r2SCAN run on LiY5Mo2O12 (Cm, monoclinic) finished: Neel temperature = 9.3 K, mean field temperature = 167 K, Curie Weiss temperature = -115 K
r2SCAN run on Ca5MnP4 (Cm, monoclinic) finished: Neel temperature = 27 K
r2SCAN run on MnSe (P4/nmm) finished: Neel temperature = 420 K, mean field temperature = 1150 K, magnon bandwidth = 127 meV, fastest magnon speed = 38 km/s [measured: MnSe (fcc Mn sublattice): Néel temperature = 150 K (approximate)]
r2SCAN run on GdCuO3 (R-3c) finished: Neel temperature = 765 K
r2SCAN run on Sc4CoNi2Pt (R-3m, rhombohedral) finished: Neel temperature = 402 K, mean field temperature = 442 K, Curie Weiss temperature = -49 K, magnon bandwidth = 210 meV
r2SCAN run on Sc4CoPdCu2 (R-3m, rhombohedral) finished: Neel temperature = 167 K, mean field temperature = 206 K, Curie Weiss temperature = 81 K, magnon bandwidth = 115 meV
r2SCAN run on cobaltous oxide (R-3m, rhombohedral) finished: Neel temperature = 367 K, mean field temperature = 447 K, Curie Weiss temperature = -142 K, magnon bandwidth = 94 meV, fastest magnon speed = 25 km/s [measured: CoO (Fm-3m): Néel temperature = 291 K (bulk), Curie-Weiss temperature = -330 K (fcc magnetic ion lattice)]
r2SCAN run on GaCrRuO6 (P42nm) finished: Neel temperature = 198 K, magnon bandwidth = 83 meV, slowest magnon speed = 8.9 km/s
r2SCAN run on TiCoPtCu (Pmmm, orthorhombic) (remark: The state that began with all its spins parallel has lost its moments, and lies 12 meV per spin above this order in r2SCAN, which is far less than parallel spins do in the model. So its spins don't follow the model, and none of these values can be relied on) finished: Neel temperature = 182 K, mean field temperature = 235 K, slowest magnon speed = 23 km/s
r2SCAN run on Rb3TlMn2Br9 (P-3m1, trigonal) finished: Neel temperature = 142 K, mean field temperature = 192 K, Curie Weiss temperature = 21 K, magnon bandwidth = 40 meV, fastest magnon speed = 11 km/s
r2SCAN run on NaLiFe2P2 (P4mm, tetragonal) finished: Neel temperature = 191 K, slowest magnon speed = 9.5 km/s
r2SCAN run on stannite Cu2CoSiS4 finished: Neel temperature = 29 K, mean field temperature = 73 K
r2SCAN run on La4RuAu3 (P4/mmm, tetragonal) finished: Neel temperature = 178 K, mean field temperature = 244 K, Curie Weiss temperature = 236 K, magnon bandwidth = 576 meV
r2SCAN run on Ca3Mn2O7 (Cmcm) finished: Neel temperature = 88 K, mean field temperature = 159 K, Curie Weiss temperature = -211 K, magnon bandwidth = 29 meV, fastest magnon speed = 11 km/s, slowest magnon speed = 3.6 km/s [measured: Ca3Mn2O7 (Cmc21): Néel temperature = 120 K]
r²SCAN+U run on EuNi2Si2 (I4/mmm, tetragonal) finished: Neel temperature = 65 K, mean field temperature = 87 K, Curie Weiss temperature = 16 K, magnon bandwidth = 8.8 meV, fastest magnon speed = 2.7 km/s
r2SCAN run on Ti2PdIn (P4/mmm) finished: Neel temperature = 153 K, mean field temperature = 313 K, Curie Weiss temperature = 261 K